Simulation summary

Li2Se2 (No. 194) was studied in r2SCAN+D4, where its density equals 3.71 g/cm³ and its energy above competing phases equals 59 meV/atom.
Sc4SiPS2 (I4/mmm) was studied in DFT-PBEsol, where its density equals 3.50 g/cm³ and its states at Fermi level equals 0.29 per eV per atom.
Ba2ZrPoO6 (No. 225) was studied in DFT-r2SCAN, where its density equals 6.95 g/cm³, its energy above competing phases equals 25 meV/atom and its cohesive energy equals 5.65 eV/atom.
Within r2SCAN+rVV10, Be6As2Se3 (I-4m2) is found to have a density of 4.17 g/cm³, an energy above competing phases of 12 meV/atom and a cohesive energy of 4.00 eV/atom.
Ba3SrSc2Ta2O12 (No. 11) was studied in DFT-r2SCAN, where its density equals 6.89 g/cm³, its energy above competing phases equals 5 meV/atom and its cohesive energy equals 6.79 eV/atom.
Y5ZnSb4 (No. 87) was studied in DFT-r2SCAN, where its density equals 5.65 g/cm³, its energy above competing phases equals 118 meV/atom, its cohesive energy equals 4.30 eV/atom and its states at Fermi level equals 0.36 per eV per atom.
Within DFT-r2SCAN, Zr5N6 (No. 12) is found to have a density of 6.33 g/cm³, an energy above competing phases of 28 meV/atom, a cohesive energy of 7.03 eV/atom and a states at Fermi level of 0.25 per eV per atom.
Within rev-vdW-DF2, Bi2Sb4Te9 (No. 164) is found to have a density of 6.80 g/cm³ and an energy above competing phases of -2 meV/atom.
ScZrNb2N4 (No. 166) was studied in DFT-PBEsol, where its density equals 7.20 g/cm³, its energy above competing phases equals 96 meV/atom and its states at Fermi level equals 0.34 per eV per atom.
Be2(BO3)(OH)·H2O (No. 1) was studied in r2SCAN+rVV10, where its density equals 2.09 g/cm³, its energy above competing phases equals -1 meV/atom and its cohesive energy equals 5.37 eV/atom. Measurements on Be2(BO3)(OH)(H2O) (berborite) find a density of 2.05 g/cm³.
AlSnGeSb (No. 160) was studied in r2SCAN+rVV10, where its density equals 4.90 g/cm³, its energy above competing phases equals 34 meV/atom and its cohesive energy equals 3.60 eV/atom.
Within DFT-r2SCAN, WSi2 (No. 180) (ISPIN = 1) is found to have a density of 9.92 g/cm³, a cohesive energy of 6.05 eV/atom and a states at Fermi level of 0.034 per eV per atom. Measurements on WSi2 (I4/mmm) find a density of 9.9 g/cm³ (300 K).
Within r2SCAN+U, Na2CrF4 (No. 14) is found to have a density of 3.26 g/cm³ and an energy above competing phases of 68 meV/atom.
Pd3SnO8 (No. 10) was studied in DFT-r2SCAN, where its density equals 6.42 g/cm³, its energy above competing phases equals 49 meV/atom and its cohesive energy equals 3.95 eV/atom.
Cu2In3Ga (No. 115) was studied in DFT-r2SCAN, where its density equals 7.63 g/cm³, its energy above competing phases equals 28 meV/atom, its cohesive energy equals 3.02 eV/atom and its states at Fermi level equals 0.31 per eV per atom.
Ta4WSb3As (No. 8) was studied in r2SCAN+rVV10, where its density equals 12.57 g/cm³, its energy above competing phases equals 83 meV/atom, its cohesive energy equals 6.13 eV/atom and its states at Fermi level equals 0.38 per eV per atom.
Within r2SCAN+rVV10, BiSn2O6 (No. 136) is found to have a density of 7.66 g/cm³, an energy above competing phases of 82 meV/atom, a cohesive energy of 4.53 eV/atom and a states at Fermi level of 0.23 per eV per atom.
In5Ga2 (No. 72) was studied in DFT-r2SCAN, where its density equals 7.02 g/cm³, its cohesive energy equals 2.48 eV/atom and its states at Fermi level equals 0.42 per eV per atom.
HfPd2Ag3 (P4/mmm) was studied in DFT-PBEsol, where its density equals 12.10 g/cm³, its energy above competing phases equals 60 meV/atom and its states at Fermi level equals 0.35 per eV per atom.
InSiPSe (No. 186) was studied in r2SCAN+rVV10, where its density equals 4.27 g/cm³, its energy above competing phases equals 142 meV/atom and its cohesive energy equals 3.70 eV/atom.
Li2Pd (R-3m) was studied in optB86b-vdW, where its density equals 4.35 g/cm³, its energy above competing phases equals 93 meV/atom and its states at Fermi level equals 0.32 per eV per atom.
Within r2SCAN+U+rVV10, RbKFe2Si2O8 (No. 4) is found to have a density of 3.30 g/cm³.
Mg2Si5O12 (No. 51) was studied in DFT-r2SCAN, where its density equals 2.29 g/cm³ and its cohesive energy equals 6.21 eV/atom.
InGe3Te (No. 166) was studied in r2SCAN+rVV10, where its density equals 5.56 g/cm³, its energy above competing phases equals 32 meV/atom and its cohesive energy equals 3.61 eV/atom.